Relaxed structures from a DFT study of Ta on In's site in InAl3P4 (P-43m)

They can include metastable forms and reference structures, such as a clean host or a free molecule. Learned potentials proposed many of the starting structures, and made any amorphous part.

A periodic cell (Al18In5P24Ta, charge -2, net moment 4 μB), relaxed in HSE06:
48
Lattice="-5.5794 -5.5794 5.5794 -5.5794 5.5794 5.5794 -5.5794 0 -11.1589" pbc="T T T"
P -7.053 1.465 -7.037
Al -8.402 -2.833 -5.583
In -5.587 0.012 -5.596
Al -8.391 2.83 -5.595
P -9.73 -4.185 -4.153
P -7.048 -1.455 -4.146
P -9.706 1.465 -4.136
Al -11.156 -2.828 -2.825
Al -5.596 -2.781 -2.793
Al -13.957 -0.005 -2.775
Al -8.377 0.007 -2.807
Al -2.769 0.008 -2.771
Al -11.165 2.829 -2.821
P -7.039 -4.123 -1.451
P -9.708 -1.458 -1.47
P -4.127 -1.457 -1.467
P -12.602 1.463 -1.472
P -7.03 1.459 -1.463
P -9.696 4.126 -1.457
Al -8.365 -2.773 0
In -11.162 0.001 -0.013
In -5.566 0.005 0.003
Al -8.369 2.791 -0.003
P -9.699 -4.123 1.446
P -1.437 -1.398 1.435
P -12.606 -1.453 1.459
P -7.017 -1.456 1.463
P -9.705 1.459 1.459
P -4.132 1.469 1.467
P -7.042 4.127 1.451
Al -11.144 -2.782 2.783
Al -5.575 -2.833 2.82
Al -13.968 0.008 2.766
Al -8.355 0.006 2.797
Al -2.78 -0.005 2.769
Al -5.573 2.831 2.817
P -7.004 -4.184 4.146
P -9.69 -1.456 4.134
P -4.115 -1.463 4.115
P -7.035 1.467 4.131
Al -8.335 -2.828 5.573
In -11.15 0.008 5.586
In -5.579 -0.022 5.573
Al -8.346 2.83 5.593
Ta -5.579 5.564 5.577
P -7.039 -1.461 7.037
P -9.684 1.46 7.029
P -9.719 -1.397 9.72

A periodic cell (Al18In5P24Ta, charge +2), relaxed in DD-RSH-CAM:
48
Lattice="-5.5794 -5.5794 5.5794 -5.5794 5.5794 5.5794 -5.5794 0 -11.1589" pbc="T T T"
Al -8.383 0.07 -8.349
P -7.046 1.478 -7.007
Al -8.341 -2.766 -5.636
In -5.585 -0.004 -5.553
Al -8.358 2.791 -5.515
P -9.769 -4.177 -4.19
P -7.05 -1.481 -4.123
P -9.696 1.44 -4.12
Al -11.208 -2.766 -2.765
Al -8.36 -0.016 -2.785
Al -2.81 -0.047 -2.808
Al -11.091 2.792 -2.784
Al -5.578 2.771 -2.779
P -7.044 -4.127 -1.481
P -9.687 -1.488 -1.474
P -4.148 -1.451 -1.46
P -7.041 1.445 -1.455
P -12.593 1.479 -1.482
P -9.7 4.138 -1.442
Al -8.367 -2.818 -0.003
In -11.132 -0.004 -0.026
In -5.6 -0.005 0.016
Al -8.367 2.778 -0.003
P -1.388 -1.378 1.383
P -9.694 1.445 1.448
P -7.034 4.14 1.433
P -9.691 -4.127 1.475
P -7.046 -1.486 1.466
P -12.585 -1.448 1.452
P -4.145 1.479 1.476
Al -5.53 -2.768 2.758
Al -13.924 -0.047 2.801
Al -8.374 -0.016 2.778
Al -11.159 2.771 2.771
Al -5.645 2.793 2.777
P -9.683 -1.483 4.115
P -4.107 -1.441 4.102
P -7.039 1.44 4.113
P -6.968 -4.179 4.186
In -11.147 -0.005 5.544
Al -8.378 2.789 5.51
Ta -5.582 -5.559 5.582
Al -8.394 -2.766 5.631
In -5.576 0.009 5.574
P -7.048 -1.435 7.049
P -9.691 1.476 7.005
Al -8.353 0.069 8.344
P -9.776 -1.374 9.774

A periodic cell (Al18In5P24Ta, charge +1, net moment 1 μB), relaxed in DD-RSH-CAM with forces of up to 0.17 eV/Å left:
48
Lattice="-5.5794 -5.5794 5.5794 -5.5794 5.5794 5.5794 -5.5794 0 -11.1589" pbc="T T T"
Al -8.357 0.038 -8.379
P -7.031 1.461 -7.024
P -9.767 4.167 -6.953
Al -8.349 -2.772 -5.618
In -5.563 0.003 -5.564
Al -8.36 2.787 -5.553
P -9.757 -4.152 -4.21
P -7.041 -1.461 -4.133
P -9.692 1.443 -4.125
Al -11.186 -2.785 -2.791
Al -8.362 -0.008 -2.788
Al -2.784 -0.024 -2.775
Al -11.118 2.798 -2.802
Al -5.572 2.783 -2.78
P -7.059 -4.123 -1.487
P -9.696 -1.479 -1.475
P -4.139 -1.46 -1.459
P -12.599 1.477 -1.482
P -7.034 1.45 -1.455
P -9.694 4.132 -1.457
Al -8.369 -2.802 -0.003
In -11.147 -0.002 -0.023
In -5.584 -0.002 0.014
Al -8.366 2.786 -0.003
P -9.7 1.451 1.448
P -7.038 4.135 1.45
P -9.677 -4.125 1.481
P -12.595 -1.458 1.451
P -7.037 -1.478 1.466
P -4.137 1.479 1.476
Al -5.551 -2.785 2.785
Al -13.951 -0.024 2.768
Al -8.372 -0.009 2.78
Al -11.165 2.782 2.772
Al -5.619 2.799 2.796
P -9.691 -1.464 4.124
P -4.1 -1.438 4.098
P -7.045 1.444 4.12
P -6.98 -4.153 4.206
Al -8.377 2.786 5.549
Ta -5.582 -5.566 5.581
Al -8.384 -2.771 5.612
In -11.168 0.002 5.553
In -5.577 0.001 5.574
P -9.707 1.459 7.02
P -6.975 4.165 6.952
P -7.055 -1.434 7.055
Al -8.38 0.038 8.374

A periodic cell (Al18In5P24Ta, net moment 2 μB), relaxed in DD-RSH-CAM with forces of up to 0.11 eV/Å left:
48
Lattice="-5.5794 -5.5794 5.5794 -5.5794 5.5794 5.5794 -5.5794 0 -11.1589" pbc="T T T"
P -7.041 1.466 -7.035
Al -8.374 -2.793 -5.591
In -5.577 0.002 -5.586
Al -8.378 2.801 -5.58
P -9.746 -4.162 -4.173
P -7.039 -1.46 -4.132
P -9.7 1.456 -4.126
Al -11.163 -2.795 -2.802
Al -8.369 -0.003 -2.795
Al -2.779 0.002 -2.782
Al -11.154 2.801 -2.804
P -7.043 -4.126 -1.466
P -9.702 -1.465 -1.466
P -4.119 -1.462 -1.466
P -12.61 1.466 -1.467
P -7.035 1.454 -1.46
P -9.696 4.124 -1.463
Al -8.367 -2.793 -0.003
In -11.158 -0.001 -0.008
In -5.572 -0.002 -0.002
Al -8.367 2.791 -0.003
P -1.412 -1.407 1.41
P -9.693 -4.126 1.459
P -12.613 -1.458 1.457
P -7.033 -1.461 1.457
P -9.699 1.455 1.456
P -4.127 1.467 1.463
P -7.039 4.126 1.455
Al -11.155 -2.791 2.788
Al -5.574 -2.793 2.795
Al -13.956 0.001 2.775
Al -8.367 -0.003 2.79
Al -2.782 0.009 2.782
Al -11.162 2.788 2.784
Al -5.583 2.803 2.798
P -9.695 -1.463 4.125
P -4.114 -1.45 4.113
P -7.037 1.458 4.119
P -6.99 -4.162 4.168
Ta -5.58 -5.573 5.579
Al -8.36 -2.793 5.585
In -11.156 0.001 5.576
In -5.578 0.001 5.574
Al -8.358 2.8 5.577
P -7.04 -1.448 7.039
P -9.697 1.466 7.031
Al -8.374 0.01 8.37
P -9.746 -1.405 9.745

A periodic cell (Al18In5P24Ta, charge -1, net moment 3 μB), relaxed in DD-RSH-CAM with forces of up to 0.11 eV/Å left:
48
Lattice="-5.5794 -5.5794 5.5794 -5.5794 5.5794 5.5794 -5.5794 0 -11.1589" pbc="T T T"
P -9.694 -1.447 -7.043
P -7.038 1.462 -7.041
Al -8.4 -2.821 -5.589
In -5.577 0.005 -5.587
Al -8.378 2.8 -5.594
P -9.743 -4.18 -4.179
P -7.051 -1.457 -4.144
P -9.698 1.463 -4.125
Al -11.161 -2.824 -2.835
Al -5.591 -2.773 -2.797
Al -13.959 0.016 -2.776
Al -8.37 0.001 -2.796
Al -2.781 0.016 -2.774
Al -11.166 2.802 -2.808
P -7.043 -4.113 -1.461
P -9.712 -1.466 -1.478
P -4.121 -1.462 -1.461
P -12.606 1.463 -1.462
P -7.032 1.466 -1.466
P -9.696 4.125 -1.469
P -15.295 -1.403 -1.434
Al -8.365 -2.765 -0.003
In -11.151 0 -0.009
In -5.577 0.001 0
Al -8.367 2.801 -0.004
P -1.442 -1.407 1.43
P -9.691 -4.112 1.453
P -12.613 -1.457 1.453
P -7.017 -1.464 1.47
P -9.7 1.467 1.46
P -4.13 1.467 1.46
P -7.041 4.128 1.462
Al -11.146 -2.773 2.787
Al -5.573 -2.825 2.83
Al -13.955 0.015 2.769
Al -8.363 -0.001 2.788
Al -2.779 0.015 2.771
Al -5.572 2.806 2.805
P -9.683 -1.46 4.133
P -7.043 1.465 4.12
P -6.993 -4.179 4.173
Al -8.336 -2.818 5.582
In -11.157 0.001 5.575
In -5.579 -0.002 5.574
Al -8.361 2.798 5.591
Ta -5.581 5.546 5.579
P -7.04 -1.444 7.038
P -9.702 1.458 7.035

A periodic cell (Al18In5P24Ta, charge -2, net moment 4 μB), relaxed in DD-RSH-CAM:
48
Lattice="-5.5794 -5.5794 5.5794 -5.5794 5.5794 5.5794 -5.5794 0 -11.1589" pbc="T T T"
P -7.055 1.468 -7.04
Al -8.402 -2.833 -5.583
In -5.587 0.012 -5.595
Al -8.391 2.829 -5.595
P -9.731 -4.186 -4.155
P -7.051 -1.458 -4.143
P -9.705 1.467 -4.135
Al -11.157 -2.828 -2.826
Al -5.596 -2.782 -2.793
Al -13.956 -0.005 -2.774
Al -8.378 0.008 -2.806
Al -2.769 0.008 -2.77
Al -11.165 2.829 -2.821
P -7.042 -4.121 -1.453
P -9.705 -1.462 -1.474
P -4.125 -1.46 -1.469
P -12.605 1.466 -1.474
P -7.032 1.46 -1.463
P -9.694 4.125 -1.459
Al -8.365 -2.773 0.001
In -11.161 0.001 -0.015
In -5.566 0.004 0.005
Al -8.369 2.791 -0.002
P -9.697 -4.121 1.449
P -1.436 -1.397 1.434
P -12.608 -1.455 1.46
P -7.02 -1.458 1.467
P -9.704 1.461 1.461
P -4.129 1.472 1.47
P -7.043 4.126 1.453
Al -11.145 -2.782 2.784
Al -5.575 -2.832 2.82
Al -13.968 0.007 2.765
Al -8.356 0.007 2.797
Al -2.78 -0.005 2.769
Al -5.574 2.831 2.818
P -7.002 -4.185 4.148
P -9.686 -1.459 4.13
P -4.112 -1.465 4.112
P -7.036 1.469 4.13
Al -8.334 -2.828 5.573
In -11.149 0.007 5.584
In -5.578 -0.022 5.573
Al -8.346 2.829 5.593
Ta -5.58 5.564 5.578
P -7.042 -1.463 7.039
P -9.682 1.462 7.032
P -9.721 -1.395 9.721
